DFT results

Q: What does SevenNet-l3i5 (machine-learned potential) give for BiPt8Sc2 in P4/mmm, No. 123?
A: The elastic constant C44 is 23.35 GPa, the Poisson's ratio (Hill average) is 0.373, the longitudinal speed of sound in a polycrystal is 3.467 km/s, the transverse speed of sound in a polycrystal is 1.560 km/s and the elastic Debye temperature is 200.5 K.

Q: What does PET-OMat-S (machine-learned potential) give for FeTaTi2 in I4/mmm, No. 139?
A: The elastic constant C44 is 63.61 GPa, the Poisson's ratio (Hill average) is 0.331, the longitudinal speed of sound in a polycrystal is 5.016 km/s, the transverse speed of sound in a polycrystal is 2.522 km/s and the elastic Debye temperature is 338.5 K.

Task: estimate the EAM (force field) result for WPd4 in I4/m.
Answer: elastic constant C44 58.90 GPa, Poisson's ratio (Hill average) 0.397, longitudinal speed of sound in a polycrystal 3.978 km/s, transverse speed of sound in a polycrystal 1.647 km/s and elastic Debye temperature 222.2 K

Q: What does PET-OMAD-S (machine-learned potential) give for NbSe in P63/mmc?
A: The elastic constant C44 is 165.7 GPa, the Poisson's ratio (Hill average) is 0.268, the longitudinal speed of sound in a polycrystal is 5.743 km/s, the transverse speed of sound in a polycrystal is 3.234 km/s and the elastic Debye temperature is 415.7 K.

Q: What does PET-OMat-S (machine-learned potential) give for GaInIr2Fe2Hf2 in P-4m2, No. 115?
A: The elastic constant C44 is 92.14 GPa, the Poisson's ratio (Hill average) is 0.300, the longitudinal speed of sound in a polycrystal is 4.549 km/s, the transverse speed of sound in a polycrystal is 2.433 km/s and the elastic Debye temperature is 324.0 K.

Task: estimate the SevenNet-0 (machine-learned potential) result for ZnNi2AgSc4 in R-3m, No. 166.
Answer: elastic constant C44 14.12 GPa, Poisson's ratio (Hill average) 0.408, longitudinal speed of sound in a polycrystal 4.250 km/s, transverse speed of sound in a polycrystal 1.678 km/s and elastic Debye temperature 217.7 K

Task: estimate the SevenNet-0 (machine-learned potential) result for CdMg7S5Se3 in P3m1.
Answer: elastic constant C44 15.16 GPa, Poisson's ratio (Hill average) 0.339, longitudinal speed of sound in a polycrystal 5.109 km/s, transverse speed of sound in a polycrystal 2.523 km/s and elastic Debye temperature 288.6 K

Q: What does DFT-r2SCAN give for AgCo2Hf2 in P4/mbm, No. 127?
A: The elastic constant C44 is 72.56 GPa, the Poisson's ratio (Hill average) is 0.311, the longitudinal speed of sound in a polycrystal is 4.480 km/s, the transverse speed of sound in a polycrystal is 2.344 km/s and the elastic Debye temperature is 311.1 K.

Q: What does MACE-MPA-0+D3(BJ) (machine-learned potential) give for t-Se?
A: The elastic constant C44 is 10.40 GPa and the Poisson's ratio (Hill average) is 0.343.
Experimentally, it has a C44 of 14.9 GPa (hexagonal, single crystal, 300 K) and a Poisson's ratio of 0.27 (trigonal, isotropic value calculated from elastic data).

Task: estimate the PET-OMat-S (machine-learned potential) result for IrCo2Si2 in P3m1, No. 156.
Answer: elastic constant C44 81.61 GPa and Poisson's ratio (Hill average) 0.412

Q: What does DFT-PBEsol give for Ag2Mg2Sr3Sb4 in P-3m1, No. 164?
A: The elastic constant C44 is 27.91 GPa, the Poisson's ratio (Hill average) is 0.239, the longitudinal speed of sound in a polycrystal is 3.946 km/s, the transverse speed of sound in a polycrystal is 2.311 km/s and the elastic Debye temperature is 249.7 K.

Q: What does SevenNet-l3i5+D3(BJ) (machine-learned potential) give for GaScY2O6 in R-3, No. 148?
A: The elastic constant C44 is 45.45 GPa, the Poisson's ratio (Hill average) is 0.301, the longitudinal speed of sound in a polycrystal is 6.394 km/s, the transverse speed of sound in a polycrystal is 3.412 km/s and the elastic Debye temperature is 495.6 K.

Task: estimate the MACE-MPA-0 (machine-learned potential) result for Ga3LiAs2Se2 in P-4m2, No. 115.
Answer: elastic constant C44 27.79 GPa, Poisson's ratio (Hill average) 0.277, longitudinal speed of sound in a polycrystal 4.050 km/s, transverse speed of sound in a polycrystal 2.250 km/s and elastic Debye temperature 259.3 K

Q: What does DFT-r2SCAN give for MnRh in Pm-3m, No. 221?
A: The elastic constant C44 is 104.5 GPa, the largest spin moment on one atom is 3.726 μB, the Poisson's ratio (Hill average) is 0.290, the longitudinal speed of sound in a polycrystal is 5.635 km/s, the transverse speed of sound in a polycrystal is 3.066 km/s and the elastic Debye temperature is 424.1 K.
In the lab, MnRh (tetragonal CuAu (L1_0) type, P4/mmm) shows an ordered moment of 2.3 μB (for Mn, 77 K, neutron diffraction).

Task: estimate the PET-OMAD-S (machine-learned potential) result for Bi5AlY4 in I4/m, No. 87.
Answer: elastic constant C44 14.16 GPa, Poisson's ratio (Hill average) 0.293, longitudinal speed of sound in a polycrystal 3.347 km/s, transverse speed of sound in a polycrystal 1.811 km/s and elastic Debye temperature 194.3 K

Task: estimate the DFT-r2SCAN result for Al3Rh2Fe in P4/mmm, No. 123.
Answer: elastic constant C44 132.8 GPa, Poisson's ratio (Hill average) 0.243, longitudinal speed of sound in a polycrystal 7.154 km/s, transverse speed of sound in a polycrystal 4.167 km/s and elastic Debye temperature 591.5 K

Task: estimate the PET-OMat-S (machine-learned potential) result for AgKH3 in I4/mmm, No. 139.
Answer: elastic constant C44 17.71 GPa, Poisson's ratio (Hill average) 0.178, longitudinal speed of sound in a polycrystal 3.066 km/s, transverse speed of sound in a polycrystal 1.918 km/s and elastic Debye temperature 260.1 K

Task: estimate the DFT-r2SCAN result for W2MoSi2 in P4/mbm.
Answer: elastic constant C44 172.3 GPa, Poisson's ratio (Hill average) 0.326, longitudinal speed of sound in a polycrystal 5.732 km/s, transverse speed of sound in a polycrystal 2.915 km/s and elastic Debye temperature 400.9 K

Q: What does PET-OMat-S (machine-learned potential) give for ZnFe8 in I4/mmm, No. 139?
A: The elastic constant C44 is 89.92 GPa, the Poisson's ratio (Hill average) is 0.281, the longitudinal speed of sound in a polycrystal is 4.952 km/s, the transverse speed of sound in a polycrystal is 2.734 km/s and the elastic Debye temperature is 399.5 K.

Q: What does DFT-PBEsol give for MgNa2H4 in I4/mmm, No. 139?
A: The elastic constant C44 is 25.21 GPa and the longitudinal speed of sound in a polycrystal is 6.611 km/s.

Task: estimate the MACE-MPA-0 (machine-learned potential) result for τ-AlMn (remark: doubtful: it relaxed to a cell whose proportions differ from the given one's by over 8%).
Answer: elastic constant C44 122.1 GPa, Poisson's ratio (Hill average) 0.268, longitudinal speed of sound in a polycrystal 7.045 km/s, transverse speed of sound in a polycrystal 3.963 km/s and elastic Debye temperature 553.5 K

Task: estimate the Stillinger-Weber (force field) result for Cd3HgSe2Te2 in R3m, No. 160.
Answer: elastic constant C44 20.34 GPa, Poisson's ratio (Hill average) 0.296, longitudinal speed of sound in a polycrystal 3.457 km/s, transverse speed of sound in a polycrystal 1.860 km/s and elastic Debye temperature 197.4 K

Task: estimate the PET-OMat-S (machine-learned potential) result for AgZrGe2 in P4/nmm, No. 129.
Answer: elastic constant C44 57.30 GPa, Poisson's ratio (Hill average) 0.285, longitudinal speed of sound in a polycrystal 4.556 km/s, transverse speed of sound in a polycrystal 2.499 km/s and elastic Debye temperature 314.3 K

Q: What does SevenNet-0 (machine-learned potential) give for Pd8Ir in I4/mmm, No. 139?
A: The elastic constant C44 is 76.48 GPa, the Poisson's ratio (Hill average) is 0.374, the longitudinal speed of sound in a polycrystal is 4.323 km/s, the transverse speed of sound in a polycrystal is 1.941 km/s and the elastic Debye temperature is 262.2 K.

Task: estimate the PET-MAD-S 1.6 (machine-learned potential) result for W2Zr3 in I4/mmm, No. 139 (same cell size and shape as Ta3W2).
Answer: elastic constant C44 40.03 GPa and Poisson's ratio (Hill average) 0.456

Q: What does PET-OMat-S (machine-learned potential) give for Bi4Sc5S in I4/mmm, No. 139?
A: The elastic constant C44 is 19.50 GPa, the Poisson's ratio (Hill average) is 0.292, the longitudinal speed of sound in a polycrystal is 3.709 km/s, the transverse speed of sound in a polycrystal is 2.010 km/s and the elastic Debye temperature is 226.3 K.

Q: What does DFT-r2SCAN give for PdLaAs in I41md, No. 109?
A: The elastic constant C44 is 29.78 GPa, the Poisson's ratio (Hill average) is 0.341, the longitudinal speed of sound in a polycrystal is 4.360 km/s, the transverse speed of sound in a polycrystal is 2.144 km/s and the elastic Debye temperature is 252.9 K.

Q: What does DFT-PBEsol give for Hg3Mg3Se4Te2 in P3m1, No. 156?
A: The elastic constant C44 is 11.46 GPa, the Poisson's ratio (Hill average) is 0.365, the longitudinal speed of sound in a polycrystal is 3.274 km/s, the transverse speed of sound in a polycrystal is 1.511 km/s and the elastic Debye temperature is 163.8 K.

Task: estimate the vdW-DF-cx result for ZnCa in Pm-3m, No. 221.
Answer: elastic constant C44 36.24 GPa, Poisson's ratio (Hill average) 0.320, longitudinal speed of sound in a polycrystal 4.481 km/s, transverse speed of sound in a polycrystal 2.305 km/s and elastic Debye temperature 271.9 K

Task: estimate the MACE-MPA-0 (machine-learned potential) result for Al2CuAgAu4 in R-3m, No. 166.
Answer: elastic constant C44 14.54 GPa, Poisson's ratio (Hill average) 0.450, longitudinal speed of sound in a polycrystal 3.264 km/s, transverse speed of sound in a polycrystal 0.987 km/s and elastic Debye temperature 131.8 K

Task: estimate the SevenNet-0 (machine-learned potential) result for ZrTiPt2Pd4 in P4/mmm.
Answer: elastic constant C44 57.80 GPa, Poisson's ratio (Hill average) 0.371, longitudinal speed of sound in a polycrystal 4.621 km/s, transverse speed of sound in a polycrystal 2.090 km/s and elastic Debye temperature 278.6 K

Q: What does DFT-r2SCAN give for AlPtLi2 in F-43m, No. 216?
A: The elastic constant C44 is 64.11 GPa, the Poisson's ratio (Hill average) is 0.302, the longitudinal speed of sound in a polycrystal is 4.491 km/s, the transverse speed of sound in a polycrystal is 2.390 km/s and the elastic Debye temperature is 332.2 K.